r2SCAN+rVV10 with HSE06 band edges run on Pnma Sr₂Sn(101) covered by P6₃mc BeO(101̄0) finished: valence offset (film less substrate) = -5.19 eV, conduction offset (film less substrate) = 3.88 eV
r2SCAN+rVV10 with HSE06 band edges run on I4/mmm Sr₂TiO₄(001) covered by F4̄3m ScAuSn(110) finished: valence offset (film less substrate) = 3.80 eV, conduction offset (film less substrate) = 0.42 eV
r2SCAN+rVV10 with dielectric-dependent hybrid r2SCAN band edges run on F4̄3m AlP(110) covered by I4̄2d ZnSiAs₂(110) (remark: not checked against measurements) finished: valence offset (film less substrate) = 1.09 eV, conduction offset (film less substrate) = 0.31 eV
r2SCAN+rVV10 with HSE06 band edges run on F4̄3m ZnS(100) covered by Cmc2₁ Bi₂SiO₅(100) finished: valence offset (film less substrate) = -1.56 eV
r2SCAN+rVV10 with HSE06 band edges run on P3̄m1 CaCd₂Sb₂(0001) covered by C2/m Ga₄GeO₈(201̄) finished: valence offset (film less substrate) = -4.53 eV, conduction offset (film less substrate) = -0.86 eV
r2SCAN+rVV10 with HSE06 band edges run on P-4m2 InGaP2(100) [zincblende (110)] on R-3c RhF3(10-14) finished: valence offset (film less substrate) = 0.93 eV, conduction offset (film less substrate) = -0.49 eV
r2SCAN+rVV10 with HSE06 band edges run on Fm3̄m BaO(100) covered by R3̄m RbSmSe₂(101̄1) (remark: 4f levels left out) finished: valence offset (film less substrate) = -0.86 eV, conduction offset (film less substrate) = -1.58 eV
r2SCAN+rVV10 run on I4̄2d CuGaSe₂(110) covered by F4̄3m AlP(110) finished: valence offset (film less substrate) = -0.98 eV